{"formula": "YAgSe2", "sg": "C2/m", "xc": "PET-OMAD-S (machine-learned potential)", "bulk modulus B0 [GPa]": 43}
{"formula": "HfZrSnSe6", "sg": "P312", "xc": "rev-vdW-DF2", "bulk modulus B0 [GPa]": 31}
{"formula": "CrIrPd6", "sg": "P4/mmm", "xc": "r²SCAN", "remark": "doubtful", "bulk modulus B0 [GPa]": 190}
{"formula": "TiCrAlC", "sg": "P-3m1", "xc": "PET-OMat-S (machine-learned potential)", "bulk modulus B0 [GPa]": 142}
{"formula": "ScAg5", "sg": "C2/m", "xc": "HSE", "bulk modulus B0 [GPa]": 86}
{"formula": "FeGaO4", "sg": "I41md", "xc": "CHGNet 0.3.0 (machine-learned potential)", "bulk modulus B0 [GPa]": 109}
{"formula": "Fe6Co", "sg": "R-3m", "xc": "MACE-MPA-0 (machine-learned potential)", "bulk modulus B0 [GPa]": 213}
{"formula": "Na2CeN2", "sg": "P-3m1", "xc": "PET-OMat-S (machine-learned potential)", "bulk modulus B0 [GPa]": 51}
{"formula": "MgCo2Sn", "sg": "P4/mmm", "xc": "MACE-MPA-0 (machine-learned potential)", "bulk modulus B0 [GPa]": 111}
{"formula": "Mg3CuN", "sg": "Pm-3m", "xc": "r²SCAN", "bulk modulus B0 [GPa]": 83}
{"formula": "Ca2MgAg4Al3", "sg": "P-4m2", "case": "using the Ca2MgAg4Ga3 cell parameters", "xc": "PET-MAD-S 1.6 (machine-learned potential)", "bulk modulus B0 [GPa]": 63}
{"formula": "ordered Ga0.125Sc0.875N", "sg": "R-3m", "xc": "SevenNet-0 (machine-learned potential)", "bulk modulus B0 [GPa]": 188}
{"formula": "RuIr6Ni", "sg": "P4/mmm", "xc": "GGA-PBEsol", "bulk modulus B0 [GPa]": 361}
{"formula": "ordered Hf0.5Zr0.5Fe2", "sg": "P-3m1", "case": "using the HfTiFe4 cell parameters", "xc": "GGA-PBEsol", "bulk modulus B0 [GPa]": 111}
{"formula": "VGeO4", "sg": "Pmmn", "xc": "PET-OMat-S (machine-learned potential)", "bulk modulus B0 [GPa]": 219}
{"formula": "Ca2Sr2SiGe", "sg": "P-4m2", "xc": "PET-MAD-S 1.6 (machine-learned potential)", "bulk modulus B0 [GPa]": 34}
{"formula": "MgZrPdAg", "sg": "F-43m", "xc": "PET-OMat-S (machine-learned potential)", "bulk modulus B0 [GPa]": 101}
{"formula": "Rb2CdSnTe4", "sg": "I-42m", "xc": "r²SCAN", "bulk modulus B0 [GPa]": 17}
{"formula": "TaSb", "sg": "P213", "case": "on the lattice of ScSb", "xc": "PET-OMat-S (machine-learned potential)", "bulk modulus B0 [GPa]": 62}
{"formula": "TaNb2W4Cu", "sg": "R-3m", "xc": "GGA-PBEsol", "bulk modulus B0 [GPa]": 247}
{"formula": "Fe3Ni5", "sg": "P4/mmm", "xc": "PET-OMat-S (machine-learned potential)", "bulk modulus B0 [GPa]": 166}
{"formula": "MgZrPd2", "sg": "P63/mmc", "xc": "r²SCAN", "bulk modulus B0 [GPa]": 129}
{"formula": "Mg2AuAlTe4", "sg": "I-42m", "xc": "GGA-PBEsol", "bulk modulus B0 [GPa]": 45}
{"formula": "K2Li2HfTe4", "sg": "C2/m", "xc": "HSE", "bulk modulus B0 [GPa]": 25}
{"formula": "TaAu", "sg": "Cmme", "xc": "r²SCAN", "bulk modulus B0 [GPa]": 186}
{"formula": "ZnGa2GeO6", "sg": "R3", "case": "on the lattice of ZnIn2GeO6", "xc": "GGA-PBEsol", "bulk modulus B0 [GPa]": 26}
{"formula": "LaPdAl", "sg": "P-6m2", "xc": "PET-OMAD-S (machine-learned potential)", "remark": "doubtful: it relaxed to a cell whose proportions differ from the given one's by over 8%", "bulk modulus B0 [GPa]": 70}
{"formula": "Li2CaGeSe4", "sg": "I-42m", "xc": "r²SCAN", "bulk modulus B0 [GPa]": 38}
{"formula": "Co4RhNi", "sg": "P-6m2", "xc": "PET-OMat-S (machine-learned potential)", "bulk modulus B0 [GPa]": 169}
{"formula": "InAl5As4Sb2", "sg": "P3m1", "xc": "PET-OMAD-S (machine-learned potential)", "bulk modulus B0 [GPa]": 58}
{"formula": "NbWMoS6", "sg": "P3m1", "xc": "r2SCAN+rVV10", "bulk modulus B0 [GPa]": 58}
{"formula": "In3GaAsSb3", "sg": "Pm", "xc": "PET-MAD-S 1.6 (machine-learned potential)", "bulk modulus B0 [GPa]": 47}